Computed values

We ran r2SCAN+rVV10 on the band of the bend of CH bonded to two C and Hf (the 5th highest in wavenumber of 6 such; 4 modes per cell) at the reacting site after the step O-H* + HfCp2Me2 → O-Hf(C5H5)2Me* + CH4 on hydroxylated α-cristobalite SiO2(101) (single silanols, 4.9 OH/nm²) (1.6 nm² cell) (remark: such values missed their lab check in r2SCAN+rVV10; the product may have lower forms) and found that its harmonic band position averaged over modes with intensities as weights is 928 cm-1 and its harmonic frequency with H replaced by D is 734 cm-1.